First-principles data

We ran r2SCAN on HSE06 geometries on a B atom occupying an Al lattice site next to a C atom occupying a N lattice site (BAl–CN) in wurtzite aluminum nitride (charge 0, spin 1/2, about C1 symmetry, nucleus: Al with 3 N at 1.87 to 1.90 Å and 1 C at 2.00 Å, 2.0 Å from the atom with the most spin) and found that its ²⁷Al quadrupolar coupling constant is 4.13 MHz and its atomic spin population (Voronoi partitioning) is 0.008 electrons.

We ran r2SCAN on HSE06 geometries on Bi on Al's site in α-Al2O3 (charge +1, spin 1/2, about C3 symmetry, nucleus: Al with 6 O at 1.82 to 2.00 Å, 3.43 Å from the atom with the most spin, mean of 3 alike) and found that its ²⁷Al quadrupolar coupling constant is -4.51 MHz and its atomic spin population (Voronoi partitioning) is -0.001 electrons.